First-principles data

Crystal  System  Theory  Remark  Result
chlorine on Al sites in the Al<sub>3</sub>Sc(111) / Ti-terminated TiN(111) coincidence interface  one solute per 0.87 nm² of interface, lattice-matched at 1:4 surface cells with a 0° twist, mismatch strain of -3.4% and -3.4% taken up by TiN  PBEsol  not checked against measurements; an idealized interface, with no sites tried inside the TiN  lowest segregation energy, referenced to a substitutional site in bulk Al<sub>3</sub>Sc (negative values favour segregation) -0.54 eV
Al-site Cl at the commensurate Al<sub>3</sub>Sc(111)/TaN(0001) heterointerface, with TaN in the WC structure type and N-terminated  one solute per 0.87 nm² of interface, lattice-matched at 1:4 surface cells with a 0° twist, mismatch strain of -1.6% and -1.6% taken up by TaN  RPBE  not checked against measurements; an idealized interface, with no sites tried inside the TaN  lowest segregation energy, referenced to a substitutional site in bulk Al<sub>3</sub>Sc (negative values favour segregation) -0.88 eV
Sc substituting for Al at the Σ3 (112)[1-10] symmetric tilt grain boundary in L12 Al3Sc  one antisite atom per 1.64 nm²  r2SCAN  not checked against measurements  lowest segregation energy, referenced to a substitutional site in bulk Al<sub>3</sub>Sc (negative values favour segregation) -1.89 eV
Ti substituting for Al at the coincidence interface of Al3Sc(111) with O-terminated α-quartz SiO2(0001)  substituting for Al 0.4 Å from the interface plane, one solute atom per 0.87 nm², matched at 3:4 surface cells, rotated by 30°, SiO2 strained by 1.7% and 1.7%  r2SCAN  not checked against measurements; an idealized interface, with no sites tried inside the SiO2; the partner has distorted; a lower structure may exist  energy change on moving the solute from a substitutional site in bulk Al<sub>3</sub>Sc to the segregation site -0.65 eV
Si replacing Al at the coincidence interface between Al<sub>3</sub>Sc(111) and Ti(0001)  solute coverage 1 atom per 0.87 nm², 1:4 coincidence cell, 0° rotation, Ti strained -1.6% and -1.6%  PBEsol  not checked against measurements; an idealized interface, with no sites tried inside the Ti; a lower structure may exist; a lower, rearranged form isn't counted  lowest segregation energy, referenced to a substitutional site in bulk Al<sub>3</sub>Sc (negative values favour segregation) -0.43 eV
Sc substituting for Al at the metastable form of the coincidence interface of Al3Sc(111) with N-terminated wurtzite AlN(000-1)  one antisite atom per 1.16 nm², matched at 4:13 surface cells, rotated by 13.9°, AlN strained by 3.2% and 3.2%  RPBE  not checked against measurements; an idealized interface, with no sites tried inside the AlN; the clean interface may be only metastable  lowest segregation energy, referenced to a substitutional site in bulk Al<sub>3</sub>Sc (negative values favour segregation) -1.74 eV
Si substituting for Al at the coincidence interface of Al3Sc(111) with two sheets of graphene  substituting on the most compressed Al site, one solute atom per 0.87 nm², matched at 3:16 surface cells, rotated by 30°, graphene strained by 1.8% and 1.8%  r2SCAN+rVV10  not checked against measurements; an idealized interface, with no sites tried inside the graphene  energy change on moving the solute from a substitutional site in bulk Al<sub>3</sub>Sc to the segregation site -0.35 eV